DFT results

compound  case  functional  remark  result
amorphous SiO2 with 4.1 OH per 100 Å² of surface  reaction acetone → C3H6O* (in which the surface's O-Si bond parts), cell footprint 1.45 nm², gas pressure set to 10 Pa  transition-state theory on HSE06-D3(BJ)//r2SCAN+rVV10  r2SCAN+rVV10 missed its lab check on sticking probabilities; one patch of a glass that a learned potential made; the slab has a lower form; with estimated vibrations  Arrhenius E_a of the reaction from the adsorbed state at 250 °C 2.18 eV; log10 of the surface reaction rate constant relative to the adsorbed state, k in s⁻¹, T = 250 °C -9.7; common logarithm of the rate coefficient for the reverse process (per second) at 250 °C -8.6; log10 of the reaction probability per surface collision at 250 °C -16.6
amorphous HfO2 with 6.7 OH per 100 Å² of surface  reaction O-H* + SiMe2(nBu)(NMe2) → O-SiMe2(nBu)* + HNMe2 (SiMe2(nBu)(NMe2) = butyl(dimethylamino)dimethylsilane), cell footprint 1.19 nm², gas pressure set to 10 Pa  transition-state theory on optB88-vdW//r2SCAN+rVV10  r2SCAN+rVV10 missed its lab check on sticking probabilities; crowded by its periodic images; one patch of a glass that a learned potential made  Arrhenius E_a of the reaction from the adsorbed state at 250 °C 1.05 eV; log10 of the surface reaction rate constant relative to the adsorbed state, k in s⁻¹, T = 250 °C 1.8
bare Mo(110) surface  reaction AlMe2(OiPr) → C5H12AlO* + H* (by C-H scission; AlMe2(OiPr) = isopropoxodimethylaluminium), cell footprint 1.12 nm², gas pressure set to 10 Pa  transition-state theory on optB88-vdW//r2SCAN+rVV10  r2SCAN+rVV10 missed its lab check on sticking probabilities; a lower path may exist; other bonds change too; with estimated vibrations  Arrhenius E_a of the reaction from the adsorbed state at 250 °C 0.31 eV; log10 of the surface reaction rate constant relative to the adsorbed state, k in s⁻¹, T = 250 °C 9.7; common logarithm of the rate coefficient for the reverse process (per second) at 250 °C 1.3; log10 of the reaction probability per surface collision at 250 °C 0.0
amorphous Si3N4 with 4.3 NH2 and 4.3 NH per nm²  reaction N-H* + Ti(NMe2)4 → N-Ti(NMe2)3* + HNMe2 (Ti(NMe2)4 = tetrakis(dimethylamido)titanium) at a full inhibitor layer of acetylacetone (enol) (bound by Hacac + NH2* → C5H7O2* + NH3; 3.4 per nm²), less one molecule per cell,, 1.16 nm² cell, gas at 10 Pa  transition-state theory on HSE06-D3(BJ)//r2SCAN+rVV10  not checked against measurements; a higher saddle may lie on the way; from a constrained structure, not a true saddle; its edge-sharing tetrahedra may be unusually reactive; one patch of a glass that a learned potential made; the slab has a lower form; with estimated vibrations  Arrhenius E_a of the reaction from the adsorbed state at 250 °C 2.73 eV; log10 of the surface reaction rate constant relative to the adsorbed state, k in s⁻¹, T = 250 °C -13.2; common logarithm of the rate coefficient for the reverse process (per second) at 250 °C 10.2; log10 of the reaction probability per surface collision at 250 °C -29.8
bare W(110) surface  reaction CH3O3S* + H2O → MeSO3H + OH* at a full inhibitor layer of methanesulfonic acid (bound by MeSO3H → CH3SO3* + ½ H2; 6.1 per nm²), cell footprint 1.48 nm², gas pressure set to 10 Pa  transition-state theory on r2SCAN+rVV10  this method missed its lab check on layers' densities and losses; a higher saddle may lie on the way; a lower path may exist; includes a rearrangement of the surface; the top comes before the co-reactant splits  Arrhenius E_a of the reaction from the adsorbed state at 250 °C 1.96 eV; log10(A / s⁻¹) for the reaction from the adsorbed state at 250 °C 13.1; log10 of the surface reaction rate constant relative to the adsorbed state, k in s⁻¹, T = 250 °C -5.8
amorphous InGaZnO4 with 6.9 OH per 100 Å² of surface  reaction [C4H9S]* + MoO2Cl2 → Cl* + [C4H9S]MoO2Cl at a full inhibitor layer of butanethiol (bound by BuSH + OH* → C4H9S* + H2O; 5.2 per nm²), less one molecule per cell,, cell footprint 1.16 nm², gas pressure set to 10 Pa  transition-state theory on optB88-vdW//r2SCAN+rVV10  not checked against measurements; an unconfirmed saddle; one patch of a glass that a learned potential made; the slab has a lower form; with estimated vibrations  Arrhenius E_a of the reaction from the adsorbed state at 400 °C 0.18 eV; log10 of the surface reaction rate constant relative to the adsorbed state, k in s⁻¹, T = 400 °C 11.8; common logarithm of the rate coefficient for the reverse process (per second) at 400 °C 10.7; log10 of the reaction probability per surface collision at 400 °C -1.5
amorphous Al2O3 with 7.2 OH per nm²  reaction [C6H5S]* + MoO2Cl2 → Cl* + [C6H5S]MoO2Cl at a full inhibitor layer of benzenethiol (bound by PhSH + OH* → C6H5S* + H2O; 2.7 per nm²), less one molecule per cell,, 1.11 nm² cell, gas at 10 Pa  transition-state theory on rev-vdW-DF2//r2SCAN+rVV10  not checked against measurements; from a constrained structure, not a true saddle; one patch of a glass that a learned potential made; the slab has a lower form; the true top may be higher; with estimated vibrations  Arrhenius E_a of the reaction from the adsorbed state at 400 °C 0.68 eV; log10 of the surface reaction rate constant relative to the adsorbed state, k in s⁻¹, T = 400 °C 8.2; common logarithm of the rate coefficient for the reverse process (per second) at 400 °C 10.0; log10 of the reaction probability per surface collision at 400 °C -1.4
bare Ru(0001) surface  reaction Ru(tmm)(CO)3 → C7H5O3Ru* + H* (by C-H scission; Ru(tmm)(CO)3 = tricarbonyl(trimethylenemethane)ruthenium) at a full inhibitor layer of benzaldehyde (bound by benzaldehyde → C7H5O* + ½ H2; 2.5 per nm²), less one molecule per cell,, cell footprint 1.57 nm², gas pressure set to 10 Pa  transition-state theory on rev-vdW-DF2//r2SCAN+rVV10  not checked against measurements; with estimated vibrations  Arrhenius E_a of the reaction from the adsorbed state at 250 °C 0.47 eV; log10 of the surface reaction rate constant relative to the adsorbed state, k in s⁻¹, T = 250 °C 7.9; common logarithm of the rate coefficient for the reverse process (per second) at 250 °C 9.1; log10 of the reaction probability per surface collision at 250 °C -4.5
clean TiN(100)  reaction [C4H9S]* + WCl5 → Cl* + [C4H9S]WCl4 at a full inhibitor layer of butanethiol (bound by BuSH → C4H9S* + ½ H2; 5.6 per nm²), less one molecule per cell,, cell footprint 1.78 nm², gas pressure set to 10 Pa  transition-state theory on rev-vdW-DF2//r2SCAN+rVV10  not checked against measurements; from a constrained structure, not a true saddle; its electronic state is in doubt; the reference layer relaxed to a lower form; the top may be a constrained point on the way into the layer; with estimated vibrations  Arrhenius E_a of the reaction from the adsorbed state at 400 °C 1.17 eV; log10 of the surface reaction rate constant relative to the adsorbed state, k in s⁻¹, T = 400 °C 3.4
H/Si(100)-(2×1) at one H per dimer atom  reaction Mo(PhEt)2 → Mo(PhEt)* + PhEt (with further changes of bonds; Mo(PhEt)2 = bis(ethylbenzene)molybdenum), cell footprint 1.18 nm², gas pressure set to 10 Pa  transition-state theory on rev-vdW-DF2//r2SCAN+rVV10  this method missed its lab check on sticking probabilities; a lower path may exist; an electron probably moves on adsorption; crowded by its periodic images; from a constrained structure, not a true saddle; with estimated vibrations  Arrhenius E_a of the reaction from the adsorbed state at 250 °C 1.97 eV; log10 of the surface reaction rate constant relative to the adsorbed state, k in s⁻¹, T = 250 °C -6.7
amorphous TiO2 with 4.1 OH per 100 Å² of surface  reaction [C4H9S]* + Ru(tmm)(CO)3 → [C4H9S]Ru(tmm)(CO)2* + CO (Ru(tmm)(CO)3 = tricarbonyl(trimethylenemethane)ruthenium) at a full inhibitor layer of butanethiol (bound by BuSH + OH* → C4H9S* + H2O; 2.7 per nm²), cell footprint 1.46 nm², gas pressure set to 10 Pa  transition-state theory on rev-vdW-DF2//r2SCAN+rVV10  not checked against measurements; from a constrained structure, not a true saddle; one patch of a glass that a learned potential made; with estimated vibrations  Arrhenius E_a of the reaction from the adsorbed state at 250 °C 1.41 eV; log10 of the surface reaction rate constant relative to the adsorbed state, k in s⁻¹, T = 250 °C -0.8; common logarithm of the rate coefficient for the reverse process (per second) at 250 °C 10.2; log10 of the reaction probability per surface collision at 250 °C -13.2
bare Cu(111) surface  reaction [C4H9S]* + HfCpCl3 → Cl* + [C4H9S]Hf(C5H5)Cl2 (HfCpCl3 = trichloro(cyclopentadienyl)hafnium) at a full inhibitor layer of butanethiol (bound by BuSH → C4H9S* + ½ H2; 6.1 per nm²), less one molecule per cell,, cell footprint 1.48 nm², gas pressure set to 10 Pa  transition-state theory on optB88-vdW//r2SCAN+rVV10  not checked against measurements; from a constrained structure, not a true saddle; the top may be a constrained point on the way into the layer; with estimated vibrations  Arrhenius E_a of the reaction from the adsorbed state at 250 °C 2.05 eV; log10 of the surface reaction rate constant relative to the adsorbed state, k in s⁻¹, T = 250 °C -7.0; log10 of the reaction probability per surface collision at 250 °C -18.5